Computed values

| Formula | Case | Functional | Remark | Result |
|---|---|---|---|---|
| zinc-blende boron monoarsenide | Si_B-Be_B pair, in the q = 0 charge state | r2SCAN | such values missed their lab check, which had only other elements; one k-point can split like atoms by about 0.3 eV | initial-state B 1s BE shift vs. the perfect crystal (avg. of 2 atoms, 3.8 Å from defect center) -0.12 eV; initial-state B 1s BE shift vs. the perfect crystal (avg. of 4 atoms, 4.5 Å from defect center) -0.15 eV; B 1s XPS binding energy shift from the pristine host (initial-state approximation, one atom 5.1 Å away from the defect center) -0.20 eV |
| hexagonal boron nitride | N_B-Al_B pair, at the experimental lattice parameters, charge state 0 | r2SCAN | such values missed their lab check, which had only other elements | B 1s XPS binding energy shift from the pristine host (initial-state approximation, one atom 4.0 Å away from the defect center) 0.79 eV |